First-principles data

| Compound | Case | Theory | Remark | ⁶⁹Ga nuclear quadrupole coupling eQV_zz/h [MHz] |
|---|---|---|---|---|
| wurtzite gallium(III) nitride | germanium substitutional on gallium complexed with an iron substitutional on gallium, charge 0, spin 2, about C1 symmetry, nucleus: Ga with 4 N at 1.94 to 1.95 Å, 3.22 Å from the atom with the most spin | DD-PBE0 on HSE06 geometries | the sign means little, as η is near 1 | -5.26 |